Calculated properties

sapphire (Al2O3), V_O-Hf_Al complex, charge 0, spin 1/2, about C1 symmetry, nucleus: Al with 5 O at 1.81 to 2.02 Å, 2.69 Å from the atom with the most spin
functional: HSE
quadrupole coupling eQVzz/h of ²⁷Al: -7.48 MHz
field-gradient asymmetry η: 0.28
net spin on the atom (in its Voronoi cell): 0.143 electrons
net s spin on the atom (in its PAW sphere): 0.021 electrons
net p spin on the atom (in its PAW sphere): 0.033 electrons
net d spin on the atom (in its PAW sphere): 0.014 electrons

wurtzite AlN (P63mc), Hf on Al's site next to Ti on Al's site, charge +1, spin 1/2, about Cs symmetry, nucleus: Al with 4 N at 1.86 to 1.89 Å, 3.24 Å from the atom with the most spin, mean of 2 alike
functional: PBEsol on HSE06 geometries
quadrupole coupling eQVzz/h of ²⁷Al: -3.22 MHz
net spin on the atom (in its Voronoi cell): 0.007 electrons